{"compound": "vapor-phase protonolysis of Ir(Me-amd)(CO)2 with CH3OH, releasing N,N'-dimethylacetamidine (HMe-amd) and leaving Ir(CH3O)(CO)2", "system": "HMe-amd: N,N'-dimethylacetamidine, Me-amd: N,N'-dimethylacetamidinate", "method": "ωB97X-D3(BJ)", "Ir-N distance (reacting bond in the first reactant) [Å]": 2.08, "Ir-N Mayer bond order (reacting bond in the first reactant)": 1.02, "Hirshfeld charge on the Ir in the first reactant [e]": 0.06, "H-O distance (reacting bond in the second reactant) [Å]": 0.96, "H-O Mayer bond order (reacting bond in the second reactant)": 0.98}